| Compound | Symmetry | Case | Method | Result |
|---|---|---|---|---|
| CoTeI | C2/m | sheet, 2 layers | LDA+U | computed smallest direct gap 0.879 eV |
| Co₂PtNi₈ | C2/m | - | DFT (r2SCAN) | shortest distance between two atoms 2.429 Å |